First-principles data

pharmacolite (CaHAsO4·2H2O) by r2SCAN+rVV10 -> rms displacement at 298 K (As, a) 0.087 Å, rms displacement at 298 K (As, b) 0.090 Å, rms displacement at 298 K (As, c) 0.091 Å, rms displacement at 298 K (O, a) 0.138 Å, rms displacement at 298 K (O, b) 0.115 Å, rms displacement at 298 K (O, c) 0.139 Å
YSbS3 (P2_1/m) by r2SCAN+rVV10 -> rms displacement at 298 K (Y, a) 0.092 Å, rms displacement at 298 K (Y, b) 0.080 Å, rms displacement at 298 K (Y, c) 0.099 Å, rms displacement at 298 K (Sb, a) 0.107 Å, rms displacement at 298 K (Sb, b) 0.099 Å, rms displacement at 298 K (Sb, c) 0.099 Å
Ag2Na4AsP (Amm2) by DFT (r2SCAN) -> rms displacement at 298 K (Na, a) 0.177 Å, rms displacement at 298 K (Na, b) 0.145 Å, rms displacement at 298 K (Na, c) 0.153 Å, rms displacement at 298 K (Ag, a) 0.100 Å, rms displacement at 298 K (Ag, b) 0.149 Å, rms displacement at 298 K (Ag, c) 0.119 Å
Mg3MnO8B2 (C2/m) by r2SCAN+U -> rms displacement at 298 K (B, a) 0.065 Å, rms displacement at 298 K (B, b) 0.068 Å, rms displacement at 298 K (B, c) 0.059 Å, rms displacement at 298 K (O, a) 0.069 Å, rms displacement at 298 K (O, b) 0.077 Å, rms displacement at 298 K (O, c) 0.064 Å
Na3TaF8 (sodium octafluorotantalate) (C2/c) by DFT (r2SCAN) -> rms displacement at 298 K (Na, a) 0.149 Å, rms displacement at 298 K (Na, b) 0.116 Å, rms displacement at 298 K (Na, c) 0.156 Å, rms displacement at 298 K (Ta, a) 0.093 Å, rms displacement at 298 K (Ta, b) 0.085 Å, rms displacement at 298 K (Ta, c) 0.094 Å
BiGaCo2Nb2 (I-42d) by DFT (r2SCAN) -> rms displacement at 298 K (Nb, c) 0.060 Å, rms displacement at 298 K (Nb, perpendicular to c) 0.061 Å, rms displacement at 298 K (Co, c) 0.063 Å, rms displacement at 298 K (Co, perpendicular to c) 0.062 Å, rms displacement at 298 K (Ga, c) 0.066 Å, rms displacement at 298 K (Ga, perpendicular to c) 0.071 Å
VLa2LiO6 (P-1) by DFT (r2SCAN) -> rms displacement at 298 K (Li, a) 0.112 Å, rms displacement at 298 K (Li, b) 0.112 Å, rms displacement at 298 K (Li, c) 0.108 Å, rms displacement at 298 K (La, a) 0.073 Å, rms displacement at 298 K (La, b) 0.073 Å, rms displacement at 298 K (La, c) 0.073 Å
double perovskite IrMgNd2O6 by DFT (r2SCAN) -> rms displacement at 298 K (Ir, a) 0.055 Å, rms displacement at 298 K (Ir, b) 0.053 Å, rms displacement at 298 K (Ir, c) 0.053 Å, rms displacement at 298 K (O, a) 0.081 Å, rms displacement at 298 K (O, b) 0.080 Å, rms displacement at 298 K (O, c) 0.080 Å
Cd2K2O3 (P2_1/c) by DFT (r2SCAN) -> rms displacement at 298 K (K, a) 0.183 Å, rms displacement at 298 K (K, b) 0.149 Å, rms displacement at 298 K (K, c) 0.148 Å, rms displacement at 298 K (Cd, a) 0.099 Å, rms displacement at 298 K (Cd, b) 0.118 Å, rms displacement at 298 K (Cd, c) 0.121 Å
V2GaC (P63/mmc) by DFT (r2SCAN) -> rms displacement at 298 K (V, c) 0.053 Å, rms displacement at 298 K (V, perpendicular to c) 0.054 Å, rms displacement at 298 K (Ga, c) 0.058 Å, rms displacement at 298 K (Ga, perpendicular to c) 0.085 Å, rms displacement at 298 K (C, c) 0.065 Å, rms displacement at 298 K (C, perpendicular to c) 0.058 Å
AuMgLaP2 (P3m1) by DFT (r2SCAN) -> rms displacement at 298 K (P, c) 0.085 Å, rms displacement at 298 K (P, perpendicular to c) 0.083 Å
Al2Ba3Ge2 (Immm) by DFT (r2SCAN) -> rms displacement at 298 K (Ge, a) 0.092 Å, rms displacement at 298 K (Ge, b) 0.125 Å, rms displacement at 298 K (Ge, c) 0.105 Å
scheelite-type yttrium chromate(V) by r2SCAN+U -> rms displacement at 298 K (Y, c) 0.066 Å, rms displacement at 298 K (Y, perpendicular to c) 0.069 Å, rms displacement at 298 K (Cr, c) 0.074 Å, rms displacement at 298 K (Cr, perpendicular to c) 0.060 Å, rms displacement at 298 K (O, c) 0.083 Å, rms displacement at 298 K (O, perpendicular to c) 0.084 Å
TaLa2NaO6 (P2_1/c) by DFT (r2SCAN) -> rms displacement at 298 K (Na, a) 0.093 Å, rms displacement at 298 K (Na, b) 0.090 Å, rms displacement at 298 K (Na, c) 0.088 Å, rms displacement at 298 K (La, a) 0.081 Å, rms displacement at 298 K (La, b) 0.076 Å, rms displacement at 298 K (La, c) 0.083 Å
HfBa3F10 (Cmcm) by DFT (r2SCAN) -> rms displacement at 298 K (F, a) 0.113 Å, rms displacement at 298 K (F, b) 0.135 Å, rms displacement at 298 K (F, c) 0.132 Å
Ag2PdPt3S8 (P2/m) by DFT (r2SCAN) -> rms displacement at 298 K (Ag, a) 0.125 Å, rms displacement at 298 K (Ag, b) 0.112 Å, rms displacement at 298 K (Ag, c) 0.117 Å, rms displacement at 298 K (Pd, a) 0.072 Å, rms displacement at 298 K (Pd, b) 0.074 Å, rms displacement at 298 K (Pd, c) 0.077 Å